Computed values

Calculations on Sn$_2$Ge$_4$Se$_2$Te$_3$S in Cm with GGA-PBEsol yield a ΔH$_f$ of -0.22 eV atom⁻¹.